- N vacancy with added O near the interface of SiO2 on Si3N4 (model 2), z = 0.0 Å into amorphous Si$_3$N$_4$, with z = 0 at interface 1: HSE06 hybrid DFT (remark: one site in one model; this method missed its lab check) transition level above valence band of amorphous Si3N4 (+1/0) 1.99 eV, transition level above valence band of amorphous Si3N4 (0/-1) 2.86 eV